monoclinic Zr$_3$TiSi$_4$O$_{16}$ (C2, #5) by MACE-MPA-0+D3(BJ) (machine-learned potential) => transverse speed of sound in a polycrystal 4.377 km/s, elastic Debye temperature 681.6 K
monoclinic Ag$_2$Al$_2$SeS$_3$ (C2, #5) by PET-OMat-S (machine-learned potential) => transverse speed of sound in a polycrystal 2.159 km/s, elastic Debye temperature 256.3 K
monoclinic MgAg$_2$SiTeS$_3$ (Cm, #8) by DFT-r2SCAN => transverse speed of sound in a polycrystal 1.969 km/s, elastic Debye temperature 230.0 K
orthorhombic Ca$_3$Zn$_9$InGa$_2$ (Fmm2, #42) by SevenNet-0 (machine-learned potential) => transverse speed of sound in a polycrystal 1.351 km/s, elastic Debye temperature 168.0 K
Al7P4As3 (R3) by DFT-PBEsol => transverse speed of sound in a polycrystal 3.804 km/s, elastic Debye temperature 453.6 K
trigonal SrPb$_5$Te$_6$ (P$\bar{3}$1m, #162) by DFT-r2SCAN => transverse speed of sound in a polycrystal 1.680 km/s, elastic Debye temperature 168.9 K
triclinic SnPbSi$_8$Ge$_8$C$_2$ (P1, #1) by DFT-r2SCAN => transverse speed of sound in a polycrystal 3.476 km/s, elastic Debye temperature 421.1 K
Ag2Sn3SiAs6 (P1) by PET-MAD-S 1.6 (machine-learned potential) => transverse speed of sound in a polycrystal 1.967 km/s, elastic Debye temperature 220.4 K
monoclinic La$_6$As$_3$BiSb$_2$ (C2/m, #12) by SevenNet-l3i5 (machine-learned potential) => transverse speed of sound in a polycrystal 2.070 km/s, elastic Debye temperature 214.7 K
tetragonal K$_4$Sr$_3$CdBi$_4$ (I$\bar{4}$2m, #121) by PET-OMAD-S (machine-learned potential) => transverse speed of sound in a polycrystal 1.193 km/s, elastic Debye temperature 114.3 K
orthorhombic Ta$_3$Nb$_5$Pb (Imm2, #44) by SevenNet-0 (machine-learned potential) => transverse speed of sound in a polycrystal 1.227 km/s, elastic Debye temperature 156.5 K
Sc4TaPN4 (Immm) by MACE-MPA-0 (machine-learned potential) => transverse speed of sound in a polycrystal 4.667 km/s, elastic Debye temperature 663.6 K